crystal  symmetry  case  theory  remark  result
Hf3TaC4  R-3m  -  r2SCAN  -  volume 12 Å³ per atom
Sc3HfZrCN4  R3m  -  r2SCAN  -  calculated band gap 0.0 eV
Zn3InGaO6  R3m  -  r2SCAN  -  volume 12 Å³ per atom
HgCdSi2As4  I-4  -  an optimally tuned hybrid with spin-orbit coupling  -  calculated band gap 0.9 eV
T2-MgAl2C2  P-3m1  -  the Wannier-Mott model (on r2SCAN's masses and permittivity)  by the Wannier-Mott model  calculated binding energy of the exciton that the optical gap counts 0.07 eV
ZnBeSnSiN4  Pc  -  r2SCAN  -  energy of formation -0.7 eV per atom
Mn2GaB2  Cmmm  -  r2SCAN  -  energy of formation -0.3 eV per atom
Sr2LaAlO5  Ima2  site: Sr2  r2SCAN+U ΔSCF, scaled to measurement  -  estimated energy of Ce³⁺'s lowest 4f-5d absorption 2.71 eV
CuAu-ordered Ga0.5Al0.5As  -  -  r2SCAN+rVV10  -  shear modulus 46 GPa; Young's modulus 115 GPa
Hf2SbAs  P63/mmc  -  r2SCAN  -  energy of formation -0.9 eV per atom
Cs2CdSe2  Ibam  neutral Cd vacancy, Cd-rich  r2SCAN+rVV10  -  defect formation energy 3.2 eV
Hf2Nb2Ge2C3  R-3m  -  r2SCAN  -  bulk modulus 195 GPa